Calculated properties

Within r²SCAN molecular dynamics, the recoil ejection of Ti from the surface of initially bare TiN(100), then modified (N replaced by O: 2.8 per nm²) (kick along the outward normal to the Ti atom, which has 3 Ti-N and 2 Ti-O bonds to the surface and lies 0.22 Å below the highest atom, 0.71 nm² cell at 0 K, one trajectory after a recoil of 8.224 eV) is found to have a backward pull on the Ti atom 108.16 fs into the trajectory of 0.41 eV/Å, a backward pull on the Ti atom 136.23 fs into the trajectory of 0.30 eV/Å and a backward pull on the Ti atom 167.1 fs into the trajectory of 0.07 eV/Å.
Within PBEsol ΔSCF on HSE06 geometries, a Hf atom (bonded to 6 O at 2.02 to 2.34 Å; 2.1 Å from the defect's centre; 6.3 Å into the orthorhombic Hf0.5Zr0.5O2 from the interface) at an O vacancy (charge -2; 5.9 Å into the orthorhombic Hf0.5Zr0.5O2 from the interface) in a stack of Hf0.5Zr0.5O2 (orthorhombic, (100) orientation) on SiO2 (amorphous) (remark: atoms' shifts narrowly missed their lab check; one small model of the interface; the alloy is an ordered stand-in; the frozen core made Hf's shifts 21% too large in test molecules) is found to have a ΔBE Hf 4f vs. the mean reference line in pristine orthorhombic Hf0.5Zr0.5O2 of -0.92 eV, a Hf 4f shift, initial-state part, relative to the mean line inside the defect-free orthorhombic Hf0.5Zr0.5O2 of -0.33 eV and a Hf 4f final-state shift relative to the mean line of the defect-free orthorhombic Hf0.5Zr0.5O2 interior of -0.59 eV.
The band of the Si-N stretch of NH2 bonded to Ru and Si (one mode per cell) at the reacting site after the step Ru(chd)(CO)3 → Ru(chd)(CO)2* + CO (chd = 1,3-cyclohexadiene) on β-phase Si3N4 (0001) surface with areal densities of 6.0 NH2/nm² and 6.0 NH/nm² (cell area 1.5 nm²) was studied in rev-vdW-DF2 (remark: the product may have lower forms), where its average length of the bonds undergoing the stretching vibration equals 1.792 Å.
interstitial N in a stack of amorphous Ta2O5 between TiN(001) electrodes with 5.2 more O per nm² (0.8 Å from the electrode's outer plane at interface 1, 8.6×10¹³ per cm²) was studied in LAK (remark: one site in one model; not checked against measurements), where its defect formation energy at the electrode Fermi level, referenced to N2 molecules equals 2.00 eV.
A surface Hf atom (bonded to 6 O, and to O of the adsorbate; 1.1 Å below the adsorbate-free surface's top heavy atom) beside intact adsorbed RuO4 on hydroxylated monoclinic HfO2(001) surface (7.6 bridging OH/nm²) (at a coverage of 0.95/nm²) was studied in HSE06 ΔSCF on r²SCAN+rVV10 geometries (remark: its lab check passed, but had no case like this; less sure for a transition metal in a compound), where its binding energy offset of the hafnium 4f7/2 photoemission peak from the substrate's own peak equals 0.14 eV.
the Br-loss step SiH2Br* → SiH2* + Br* on the ScSi(010) slab (Sc/Si-terminated, bulk cell edges c < a < b) was studied in harmonic transition-state theory on RPBE//rev-vdW-DF2 (remark: no saddle was found on the path), where its lg(k_rev/s⁻¹) at 300 °C, site-normalised, unit coverages equals 5.6.
zinc blende GaN with Li on 12.5% of the cation sites and Ti on 25% of the cation sites (stress-free, one quasi-random Ga30Ti12Li6N48 cell) was studied in DFT (PBEsol) (remark: not checked against measurements), where its ΔE vs. wurtzite (B4) equals 81.2 meV per formula unit.
An added O atom (bonded to 4 Hf at 2.13 to 2.39 Å; 1.7 Å into the amorphous HfO2 from the interface) at interstitial O (charge +2; 1.8 Å into the amorphous HfO2 from the interface) in a stack of amorphous HfO2 on amorphous SiO2 was studied in HSE06 ΔSCF (remark: atoms' shifts narrowly missed their lab check; one small model of the interface; includes a wider rearrangement of the stack; atoms move off their sites), where its O 1s core-electron binding energy shift (ΔCEBE), zeroed at the interior average of the amorphous HfO2 film without the defect equals 0.93 eV.
the vapor-phase ligand metathesis of SiHBr3 with AlH3 giving SiH2Br2 and AlH2Br was studied in transition-state theory with Eckart tunneling on ωB97M-V//ωB97X-D3(BJ) (remark: not checked against measurements; overstated, as the saddle lies below the reactants), where its base-10 logarithm of the high-pressure-limit probability of reaction per collision at 100 °C equals -5.8, its base-10 logarithm of the high-pressure-limit probability of reaction per collision at 200 °C equals -5.5, its base-10 logarithm of the high-pressure-limit probability of reaction per collision at 300 °C equals -5.3 and its base-10 logarithm of the high-pressure-limit probability of reaction per collision at 400 °C equals -5.1.
Interstitial Mg at the threading edge (a-type) dislocation in GaN in P6_3mc, No. 186 (Burgers vector 1/3⟨11-20⟩, line along [0001], glide plane (1-100), core structure: 8 ring, one defect per 10.4 Å of line) was studied in HSE06 on r²SCAN geometries (remark: not checked against measurements), where its equilibrium charge state q at the dislocation core for EF = E_VBM + Eg/2 equals 1 e, its (+2/+1) transition level above the bulk valence band maximum for the defect at the dislocation core equals 1.58 eV and its (+1/0) transition level above the bulk valence band maximum for the defect at the dislocation core equals 1.66 eV.
Within r²SCAN+rVV10, the band of the antisymmetric Si-O stretch of O bonded to two Si (one mode per cell) at the reacting site after the step O-H* + SiMe2(NMe2)2 → O-SiMe(NMe2)2* + CH4 on α-cristobalite SiO2(101) surface with 4.9 single silanol groups per nm² (cell area 1.6 nm²) (remark: such values missed their lab check in r2SCAN+rVV10; the product may have lower forms) is found to have a harm. freq. of 1125 cm-1.
Within r²SCAN+rVV10, the band of the Al-O stretch of O bonded to Al, Ga and In (mixed with the In-O stretch of O bonded to Al, Ga and In; one mode per cell) at the reacting site after the step O-AlMe(OiPr)* + H2O → O-Al(OH)(OiPr)* + CH4 (earlier: AlMe2(OiPr) monomer binds at O-H and loses Me as CH4) on a-InGaZnO4 with 6.9 surface OH sites per nm² (cell area 1.2 nm²) (remark: not checked against measurements; one small patch, and a learned potential made the glass; the product may have lower forms) is found to have an IR band intensity per simulation cell (electric field along the surface normal) of 17 km/mol.
Within r²SCAN+rVV10, an Au_Bi center in BiSbTe3 in P2/m, No. 10 (alloy with an ordered atomic arrangement) is found to have a nearest-neighbour Au–Te distance, charge state -2 of 2.65 Å and an off-center displacement of Au (charge state -2) of 1.28 Å.
A Mn_Ga center in monoclinic Ga2O3 (charge -1, spin 5/2, on the Ga site with 6 O at a mean 2.00 Å, about Cs symmetry, nucleus: O with 3 Ga at 1.84 to 2.03 Å and 1 Mn at 2.25 Å, 2.25 Å from the atom with the most spin, mean of 3 alike) was studied in hybrid DFT (HSE06), where its smallest-magnitude principal value of the ¹⁷O hyperfine tensor equals -6.55 MHz, its intermediate-magnitude principal value of the ¹⁷O hyperfine tensor equals -6.59 MHz, its largest-magnitude principal value of the ¹⁷O hyperfine tensor equals -10.4 MHz and its core-polarisation term of the isotropic ¹⁷O HFCC equals 0.58 MHz.
Within r²SCAN molecular dynamics, a recoiling Se atom in WSe2 (2H polytype, bonded to 3 W, 150-atom cell at 0 K, at r2SCAN+rVV10's lattice, kicked about 3° off [10-10], 65° from pointing at a bonded neighbour, on a line that passes 1.5 Å from the W atom 3.9 Å ahead, one trajectory after a recoil of 51.4 eV) is found to have a displacement of the primary knock-on atom from its lattice site at 62.08 fs of 4.64 Å, a displacement of the primary knock-on atom from its lattice site at 94.17 fs of 5.69 Å, a displacement of the primary knock-on atom from its lattice site at 140.08 fs of 6.47 Å, a displacement of the primary knock-on atom from its lattice site at 208.18 fs of 6.96 Å, a displacement of the primary knock-on atom from its lattice site at 308.52 fs of 6.60 Å and a displacement of the primary knock-on atom from its lattice site at 464.94 fs of 6.65 Å.
Within harmonic transition-state theory on optB88-vdW//rev-vdW-DF2, bond cleavage in adsorbed SiClF3 yielding SiClF2* + F* on the Mo/Si termination of tetragonal MoSi2(110) (remark: the same calculation in rev-vdW-DF2 missed its lab check on barriers; DFT didn't follow the whole path) is found to have a log₁₀ of the forward rate constant kf (s⁻¹) at 200 °C of 7.0, a log₁₀ of the forward rate constant kf (s⁻¹) at 300 °C of 7.9, a log₁₀ of the forward rate constant kf (s⁻¹) at 400 °C of 8.6, a lg(k_rev/s⁻¹) at 300 °C, site-normalised, unit coverages of 2.2 and a log10 of the reactive uptake coefficient per gas-surface collision at T = 300 °C of -3.7.